{"formula": "Rb2Ag2SeTe", "sg": "P-6m2", "case": "Cu substituting for Ag (next to 3 Te), 1 in 8", "xc": "DFT-PBEsol", "substitution energy [eV]": 0.1}
{"formula": "CdO₃Sb", "sg": "R3", "xc": "G0W0+BSE", "binding energy of the lowest direct exciton [eV]": 0.453, "energy of the lowest bright exciton [eV]": 2.494}
{"formula": "CaAl2As2", "sg": "R-3m", "case": "neutral Ca vacancy, 65-atom cell, from the pure elements", "xc": "DFT-r2SCAN", "remark": "doubtful", "formation energy [eV]": 3.3}
{"formula": "N₃Ti₄ (100)", "sg": "I4/mmm", "case": "d_slab = 8.4 Å", "xc": "r2SCAN+D3(BJ)", "work function [eV]": 2.9}
{"formula": "SrS2O6", "sg": "R3", "case": "sheet, 4 layers", "xc": "N12-SX", "ionization potential [eV]": 9.1}
{"formula": "Br₄ClCs₂GeI", "sg": "I4mm", "xc": "PET-OMat-S (machine-learned potential)", "shear modulus (Hill average) [GPa]": 3.59, "Young's modulus (Hill average) [GPa]": 9.24, "elastic constant C11 [GPa]": 13.09, "elastic constant C12 [GPa]": 3.40, "elastic constant C13 [GPa]": 5.54, "elastic constant C33 [GPa]": 10.56}
{"formula": "In3Ga4AsSb6", "sg": "Cm", "case": "neutral Sb vacancy (site 4 of 6), 42-atom cell, from the pure elements", "xc": "vdW-DF-cx", "remark": "doubtful: it includes the strain energy of another functional's geometry", "formation energy [eV]": 2.2}
{"formula": "ZrIn2", "sg": "I41/amd", "case": "(001) surface, 20.3 Å film", "xc": "MVS", "work function [eV]": 3.9}
{"formula": "AgGa₂LiS₄", "sg": "I4̄", "case": "neutral Ag vacancy (V_{Ag}), 32-atom host supercell, chemical potentials taken from the elemental phases", "xc": "DFT-r2SCAN", "formation energy [eV]": 1.6}
{"formula": "niobium oxide dibromide (NbOBr₂)", "sg": "C2", "case": "sheet, 2L", "xc": "r2SCAN+D3(BJ)-ATM", "cleavage energy [J/m2]": 0.2}
{"formula": "CoMnSiV (110)", "sg": "F4̄3m", "case": "d_slab = 7.9 Å", "xc": "DFT-PBEsol", "surface energy [J/m2]": 2.6}
{"formula": "PbS₂Sn", "sg": "P1", "case": "I on the S site (I_{S}) (site 2 of 6), site fraction 1/12", "xc": "DFT-HSE06", "calculated gap between filled and empty levels [eV]": 0.000}
{"formula": "ZrSn3Se8", "sg": "P2/m", "case": "In substituting for Sn (site 1 of 2), 1 in 9", "xc": "r2SCAN+D3(BJ)-ATM", "remark": "doubtful: it includes the strain energy of another functional's geometry", "substitution energy [eV]": 0.3}
{"formula": "AsCuGeS (112̄0)", "sg": "R3m", "case": "d_slab = 9.6 Å", "xc": "optB86b-vdW", "electron affinity [eV]": 4.8}
{"formula": "TiV6Mo5", "sg": "Cmmm", "case": "(010) surface, 6.5 Å film", "xc": "r2SCAN+SOC", "work function [eV]": 4.8}
{"formula": "Co₄Cu (101)", "sg": "I4/m", "case": "d_slab = 8.9 Å", "xc": "DFT-HSE06", "remark": "doubtful: the cells may be in different spin or electronic states, so their differences needn't come from the stated change", "density of states within about 0.2 eV of the Fermi level [states/eV per atom]": 0.185, "spin polarisation near the Fermi level [%]": -2.03, "largest spin moment on one atom [μB]": 2.154}